Calculated properties

Crystal	Functional	Remark	Result
decomposition of surface-bound Al(CH3)3I to surface-bound Al(CH3)3 and iodine adatom on Cu(111)	harmonic transition-state theory on r2SCAN+rVV10//rev-vdW-DF2	the same calculation in rev-vdW-DF2 missed its lab check on barriers; an adsorbate has partly split; only an estimate, as no saddle converged	log10 of the forward rate constant in s⁻¹ at 200 °C 11.4; log10 of the forward rate constant in s⁻¹ at 300 °C 11.7; log10 of the forward rate constant in s⁻¹ at 400 °C 11.8
elementary step Mo((CH3)3CN)(ads) → Mo(ads) + (CH3)3CN(ads) on the Mo(321) surface	harmonic transition-state theory on RPBE//rev-vdW-DF2	-	log10 of the forward rate constant in s⁻¹ at 200 °C 6.1; log10 of the forward rate constant in s⁻¹ at 300 °C 7.2; log10 of the forward rate constant in s⁻¹ at 400 °C 8.1; log10 of the reverse rate constant in s⁻¹ at 300 °C, per site at unit coverages 8.8